Simulation summary

r2SCAN run on CoMoTi4 in #65 finished: enthalpy of formation = -0.1 eV/atom
r2SCAN run on InCdMg6 in #187 finished: elongation of the Wulff polyhedron = 1, flatness of the equilibrium crystal habit = 1.16, area fraction of the dominant facet family in the Wulff shape = 43 %, mean surface energy of the equilibrium morphology = 0.63 J m⁻², formation energy of a 5 nm nanoparticle = 0.019 eV/atom, equilibrium crystal shape (ECS) sphericity Ψ = 0.92